DFT results

Calculations on a wurtzite-phase AlN(0001) layer between two aluminum (110) contacts held at the same potential (8 cation layers thick, fcc Al strained to match the film, abrupt interfaces, single domain) with PBEsol on r2SCAN+rVV10 geometries (remark: the same calculation in r2SCAN+rVV10 missed its lab check; includes any change in the interface's bonding) yield a switching-induced shift of the electron injection barrier (P away from minus toward the electrode) of -0.04 eV. With ωB97M-V//ωB97X-D3(BJ), we obtain for the gas-phase dissociation SiCl3(NHMe)⁻ → SiCl3⁻ + NHMe (remark: not checked against measurements) a reaction energy for dissociation at 0 K of 1.73 eV. Calculations on SiH2(NMe2)2 adsorbed on β-Si3N4(0001) with 6.0 NH2 and 6.0 NH per nm² (coverage 0.67 per nm², intact) with RPBE-D3//r2SCAN+rVV10 (remark: not checked against measurements) yield an adsorption energy E_ads (negative = exothermic) of -0.58 eV. Calculations on gaseous Ru(cod)(CO)2 (name: dicarbonyl(1,5-cyclooctadiene)ruthenium) with ωB97M-V without VV10//ωB97X-D3(BJ) yield a μ of 3.46 D. Calculations on the gas-phase dissociative ionization e⁻ + MgCl(SH) → MgCl⁺ + SH + 2 e⁻ with r2SCAN-D4//ωB97X-D3(BJ) (remark: not checked against measurements) yield a minimum energy thermochemically required for the reaction at 0 K of 11.21 eV. With r2SCAN+rVV10, we obtain for a surface Mo atom (bonded to H, O and 10 Mo, and to Cl of the adsorbate; 1.1 Å below the adsorbate-free surface's top heavy atom) beside reacted HCl (split into Cl (on Mo) and H (on Mo)) on Mo(110) with one threefold-site O atom per two top-layer Mo atoms (2×1 periodicity) (coverage = 0.89/nm2) (remark: other products may be lower) a r(Mo-H) of 2.08 Å, a r(Mo-O) of 2.08 Å, a smallest bond length d(Mo–Mo) of 2.68 Å, a largest bond length d(Mo–Mo) of 3.19 Å and a distance from surface Mo to the bonded Cl atom of the adsorbate of 2.49 Å. Calculations on gaseous VOF3 (name: trifluorooxovanadium) with binary-encounter-Bethe (BEB) theory on Hartree-Fock orbitals with an ωB97M-V threshold (remark: not checked against measurements; Hartree-Fock's electronic state may differ from DFT's) yield a total electron-impact ionization cross section at 15 eV of 0.0746 Å², a total electron-impact ionization cross section at 20 eV of 0.594 Å², a total electron-impact ionization cross section at 30 eV of 2.62 Å², a total electron-impact ionization cross section at 50 eV of 4.92 Å², a total electron-impact ionization cross section at 70 eV of 5.97 Å² and a total electron-impact ionization cross section at 100 eV of 6.56 Å². Calculations on the TiSi(210) surface reaction SiClI₂* → SiI₂* + Cl* (Si-terminated slab, cell edges b < c < a) with harmonic transition-state theory on RPBE//rev-vdW-DF2 (remark: a bond is so stretched that an adsorbate may be little more than its pieces; only an estimate, as no saddle converged) yield a log10 of the backward rate constant in site⁻¹ s⁻¹ at 300 °C and unit coverages of 10.4. With scalar-relativistic MP2, we obtain for the isolated neutral O–V diatomic system (CM-frame energies, classical scattering off the repulsive wall of the lowest electronic state found) (remark: not checked against measurements) a diffusion cross section at 100 eV of 1.95 Å², a diffusion cross section at 300 eV of 1.18 Å², a diffusion cross section at 1000 eV of 0.576 Å² and a diffusion cross section at 3000 eV of 0.237 Å². Calculations on O-site F in amorphous In-Ga mixed oxide ([In]:[Ga] = 1:2) (O site originally coordinated by two Ga at 1.81 and 1.86 Å and one In at 2.06 Å) with HSE (remark: a learned potential made the glass; not checked against measurements; one site in one model) yield an energy of reaction of ½F₂ with the oxygen vacancy of charge 0 to give a filled site of charge +1 (Fermi level at the bottom of the conduction band, negative if energetically favourable) of -3.68 eV and an energy of reaction of ½F₂ with the oxygen vacancy of charge +2 to give a filled site of charge +1 (Fermi level at the bottom of the conduction band, negative if energetically favourable) of -4.72 eV. With optB88-vdW//rev-vdW-DF2, we obtain for TiNCl adsorbed on the N/Ti termination of TiN(100) (remark: the same calculation in rev-vdW-DF2 missed its lab check) a formation energy w.r.t. Ti(s) + HCl(g) + NH₃(g) + H₂(g) of -2.01 eV. With rev-vdW-DF2//r2SCAN+rVV10, we obtain for the reaction MoF6 → MoF5* + F* at a full inhibitor layer of acetic acid (bound by AcOH → C2H3O2* + ½ H2; 7.4 per nm²), less one molecule per cell, on clean W(110) (supercell area of 1.48 nm²) (remark: not checked against measurements; a product has no bond to the surface, and might desorb) a reaction energy from the separated reactants to the adsorbed products of -1.80 eV. Calculations on w-Al₀.₇₅Sc₀.₂₅N:La with La at 12.5% of cation sites (cell and ions relaxed to zero stress, single Al₃₀Sc₁₂La₆N₄₈ SQS cell) with r2SCAN+rVV10 (remark: the same calculation in HSE06 missed its lab check) yield a theoretical E_gap (counting any defect levels) of 2.74 eV. Calculations on a Zn atom (bonded to 3 O; 2.95 Å from the defect) at interstitial H (charge -1; as a hydroxyl; nearest metals In at 2.7 Å, In at 2.8 Å, In at 2.8 Å, Ga at 2.8 Å and Ga at 2.9 Å) in underdense amorphous InGaZnO₄ of density 4.75 g/cm³ with HSE06 on r2SCAN geometries (remark: such values missed their lab check; a learned potential made the glass; it may ionize in a larger cell; metals trap two of the electrons, and in HSE06 such forms are almost never as stable as charge +1; includes a lasting rearrangement of the glass) yield a nuclear quadrupole coupling constant C_Q of ⁶⁷Zn of 49.7 MHz. Calculations on thermal ALD of MoSi2 on Si-terminated tetragonal MoSi2(112) from MoCl4, then SiH3N(CH3)2 (doses: 10 Pa for 2 s then 100 Pa for 10 s, with 5 s purges) with a mean-field microkinetic model on rev-vdW-DF2 (worse than guessing on published processes) (remark: this model missed its lab check; some by-products' volatility is assumed; saturation is unsure, as dense layers rebuild the surface; the precursor may go on decomposing, so the real window may end far lower; the film may be impure; a dose's limit may be the assumed depth at some temperatures) yield a lower limit of the ALD temperature window (scanned from 50 to 400 °C) of 200 °C and a highest temperature of the ALD window, scanned from 50 to 400 °C of 350 °C. Calculations on the reaction Ir(CH2CHCH2)3(g) → Ir(s) + 21/4 C(s) + 15/4 CH4(g) with rev-vdW-DF2 (remark: this method missed its lab check, putting depositions too far uphill) yield a reaction energy without zero-point or thermal corrections of -5.59 eV, a free energy of reaction, ΔGr, at 200 °C and a partial pressure of 1 bar for each gas of -7.32 eV, a free energy of reaction, ΔGr, at 300 °C and a partial pressure of 1 bar for each gas of -7.64 eV and a free energy of reaction, ΔGr, at 400 °C and a partial pressure of 1 bar for each gas of -7.96 eV.